DFT results

At the r²SCAN+rVV10 level, W3Se5S5 (P1, no. 1) shows a density of 6.19 g/cm³, an energy above competing phases of 28 meV/atom and a cohesive energy of 4.73 eV/atom. At the r2SCAN level, Ba4CuInBi4 (P21, no. 4) shows a density of 6.70 g/cm³, an energy above competing phases of 33 meV/atom, a cohesive energy of 3.24 eV/atom and a states at Fermi level of 0.02 per eV per atom. At the PBEsol level, Zr3Co2Ni2Sn3 (I-4m2, no. 119) shows a density of 8.35 g/cm³, an energy above competing phases of 41 meV/atom and a states at Fermi level of 0.13 per eV per atom. At the r2SCAN level, Th5Co9Si11 (I-4, no. 82) shows a density of 8.43 g/cm³, an energy above competing phases of 28 meV/atom, a cohesive energy of 5.65 eV/atom and a states at Fermi level of 0.41 per eV per atom. According to r²SCAN+rVV10, NiSe4 (P21, no. 4) has a density of 5.66 g/cm³, an energy above competing phases of 33 meV/atom, a cohesive energy of 3.32 eV/atom and a states at Fermi level of 0.14 per eV per atom. At the r²SCAN+rVV10 level, ScGaSb2 (Cmcm, no. 63) shows a density of 6.12 g/cm³, an energy above competing phases of 168 meV/atom, a cohesive energy of 3.71 eV/atom and a states at Fermi level of 0.27 per eV per atom. At the r²SCAN+U level, HgNiO2 (R-3m, no. 166) shows a density of 9.34 g/cm³ and an energy above competing phases of 12 meV/atom. According to r²SCAN+U, CrTc2O2F7 (C2/c, no. 15) has a density of 4.54 g/cm³ and an energy above competing phases of 2 meV/atom. According to r2SCAN, ZnPdScF7 (P1, no. 1) has a density of 4.12 g/cm³, an energy above competing phases of 92 meV/atom and a cohesive energy of 4.39 eV/atom. According to r2SCAN, MgMnSn (F-43m, no. 216) has a density of 4.55 g/cm³, an energy above competing phases of 102 meV/atom and a cohesive energy of 2.80 eV/atom. According to r2SCAN, InTaO2 (P21/c, no. 14) has a density of 8.75 g/cm³, an energy above competing phases of 74 meV/atom, a cohesive energy of 6.10 eV/atom and a states at Fermi level of 0.27 per eV per atom. According to r²SCAN+rVV10, Pb2F3 (P4/mmm) has a density of 8.51 g/cm³, an energy above competing phases of 29 meV/atom, a cohesive energy of 4.08 eV/atom and a states at Fermi level of 0.06 per eV per atom. At the r2SCAN level, MnCoIrSi (C2, no. 5) shows a density of 11.03 g/cm³, an energy above competing phases of 226 meV/atom, a cohesive energy of 5.28 eV/atom and a states at Fermi level of 0.49 per eV per atom. According to r2SCAN, Ti2W13Fe (R-3m, no. 166) has a density of 16.89 g/cm³, an energy above competing phases of 75 meV/atom, a cohesive energy of 7.35 eV/atom and a states at Fermi level of 0.59 per eV per atom. According to r²SCAN+rVV10, NbSe (Pmc21) has a density of 7.25 g/cm³, an energy above competing phases of 33 meV/atom, a cohesive energy of 5.62 eV/atom and a states at Fermi level of 0.63 per eV per atom. According to r2SCAN, Zn2MoTc2N6 (P1) has a density of 7.46 g/cm³, an energy above competing phases of 45 meV/atom and a cohesive energy of 4.76 eV/atom. According to r²SCAN+rVV10, CoPtGa2Te6 (C2/m, no. 12) has a density of 7.24 g/cm³, an energy above competing phases of 18 meV/atom, a cohesive energy of 3.56 eV/atom and a states at Fermi level of 0.08 per eV per atom. According to r²SCAN+rVV10, Ge3Se4 (C2/m) has a density of 4.74 g/cm³, an energy above competing phases of 7 meV/atom and a cohesive energy of 3.54 eV/atom. According to r²SCAN+rVV10, Y2BiO5 (Immm, no. 71) has a density of 6.53 g/cm³, an energy above competing phases of 217 meV/atom, a cohesive energy of 5.90 eV/atom and a states at Fermi level of 0.10 per eV per atom. At the r2SCAN level, Mg3FeInN4 (Pna21) shows a density of 4.28 g/cm³, an energy above competing phases of 21 meV/atom and a cohesive energy of 4.04 eV/atom. According to r2SCAN, Zr5O3 (Pmc21, no. 26) has a density of 6.76 g/cm³, an energy above competing phases of 30 meV/atom, a cohesive energy of 6.81 eV/atom and a states at Fermi level of 0.29 per eV per atom. When Be3N2 (cubic, Ia-3) is measured, the density is 2.71 g/cm³. According to r2SCAN, Be3N2 (R-3c, no. 167) has a density of 2.76 g/cm³ and a cohesive energy of 5.18 eV/atom. When YScO3 (perovskite, Pnma) is measured, the density is 4.931 g/cm³ (from unit-cell volume). According to r²SCAN+rVV10, YScO3 (Ibca, no. 73) has a density of 4.54 g/cm³, an energy above competing phases of 38 meV/atom and a cohesive energy of 7.30 eV/atom. According to r²SCAN+U, Na2AgCr2O8 (P-1, no. 2) has a density of 3.63 g/cm³ and an energy above competing phases of 6 meV/atom. At the r2SCAN level, Pb2HfReO6 (C2/m, no. 12) shows a density of 10.87 g/cm³, an energy above competing phases of 67 meV/atom and a cohesive energy of 5.73 eV/atom. At the r2SCAN level, Ti2SiN4 (Pbam, no. 55) shows a density of 4.76 g/cm³, an energy above competing phases of 216 meV/atom, a cohesive energy of 6.09 eV/atom and a states at Fermi level of 0.01 per eV per atom. At the r2SCAN level, Sr3ZrSe5 (P-6m2, no. 187) shows a density of 4.40 g/cm³, an energy above competing phases of 228 meV/atom, a cohesive energy of 4.52 eV/atom and a states at Fermi level of 0.05 per eV per atom. At the r²SCAN+rVV10 level, HfZrSnO6 (Pna21, no. 33) shows a density of 7.38 g/cm³, an energy above competing phases of 39 meV/atom and a cohesive energy of 6.86 eV/atom. At the r2SCAN level, Sr2SbF (Cmcm, no. 63) shows a density of 4.54 g/cm³, an energy above competing phases of 0 meV/atom and a cohesive energy of 4.15 eV/atom. When ZrAl2 (P63/mmc) is measured, the density is 4.561 g/cm³ (X-ray density). At the r2SCAN level, C14 ZrAl2 (P63/mmc, no. 194) shows a density of 4.57 g/cm³, an energy above competing phases of -55 meV/atom, a cohesive energy of 4.90 eV/atom and a states at Fermi level of 0.30 per eV per atom. At the r2SCAN level, HfCrSn2 (Pbam, no. 55) (spin-restricted) shows a density of 10.19 g/cm³, a cohesive energy of 4.09 eV/atom and a states at Fermi level of 0.565 per eV per atom. According to r2SCAN, Cu8Bi (I4/mmm, no. 139) has a density of 9.99 g/cm³, an energy above competing phases of 158 meV/atom, a cohesive energy of 3.56 eV/atom and a states at Fermi level of 0.32 per eV per atom.